Simulation summary

Mg2NbN3 [P42/mmc] by DFT (r2SCAN) (remark: the magnetic order is undecided) => largest atomic magnetic moment 0.27 Bohr magnetons, net magnetization 0.06 T, magnitude of the spin polarization at the Fermi level 1 %, ferromagnetic stabilization energy relative to the lowest competing magnetic order 0.0 meV per magnetic atom
La2Fe4AlSi3 [No. 38], double counting: fixed, bands: pbesol, kelvin: 600 by PBEsol+DMFT at 600 K with a fixed double counting, paramagnetic => Eg (DMFT, paramagnetic) 0.0 eV, mass renormalisation factor within DMFT 2.34, Sommerfeld coefficient γ per formula unit from DMFT 86.9 mJ/(mol K²), largest long-time local moment (z component, paramagnetic DMFT) 1.15 Bohr magnetons, maximum instantaneous local moment along a single axis (DMFT) 2.07 Bohr magnetons
MgCrF5 [No. 15] by r²SCAN+U (remark: the magnetic order is undecided) => largest atomic magnetic moment 2.38 Bohr magnetons, net magnetization 0.42 T, ferromagnetic stabilization energy relative to the lowest competing magnetic order 0.0 meV per magnetic atom
Nb3V2Ge [No. 131] by DFT (r2SCAN) (remark: the magnetic order is undecided) => total magnetic moment per atom 0.00 μ_B/atom
Ti6CuGa [No. 200] by DFT (r2SCAN) => theoretical density 5.55 g/cm³, energy relative to competing phases 20 meV/atom, E_coh 4.55 eV/atom, electronic DOS g(EF) 0.85 per eV per atom
Ca2PdZrO6 [No. 146] by DFT (r2SCAN) => theoretical density 4.74 g/cm³, energy relative to competing phases 69 meV/atom, E_coh 5.67 eV/atom
NaLiMg2P2 [No. 216] by r²SCANh => theoretical lowest direct bandgap 2.44 eV, theoretical density 2.00 g/cm³, energy relative to competing phases 65 meV/atom
ScFe [No. 11] by DFT (r2SCAN) => formation energy per atom -0.08 eV/atom